First-principles data

Crystal & Space group & System & Method & Remark & Result \\
\hline
cubic SiC (silicon carbide) & F$\bar{4}$3m & interstitial Si at the Si core of the 90° Shockley partial, Burgers vector 1/6⟨112⟩, line along ⟨110⟩, glide plane (111), core structure: glide set, with the double-period reconstruction, one defect per 12.3 Å of line & HSE06 on r2SCAN geometries & the same calculation in r2SCAN missed its lab check in Si; the core shifts or is rebuilt, so it depends on the defects' spacing; an electronic state is unsure & defect–dislocation binding energy at midgap E$_F$, q = +2 at the core and q = +3 in the bulk, positive for attraction 3.26 eV; segregation energy to the dislocation for charge state +2, sign chosen so that positive means attraction 3.89 eV; segregation energy to the dislocation for charge state 0, sign chosen so that positive means attraction 4.26 eV \\
InP & F-43m & Ga on In's site at the P core of the 90° Shockley partial, Burgers vector 1/6⟨112⟩, line along ⟨110⟩, glide plane (111), core structure: glide set, with the double-period reconstruction, one defect per 16.7 Å of line & r²SCAN & this method missed its lab check in Si & binding energy to the dislocation (positive = attractive) at a Fermi level 0.49 eV above the VBM 0.19 eV; binding energy to the dislocation (positive = attractive) at a Fermi level 1.03 eV above the VBM 0.19 eV \\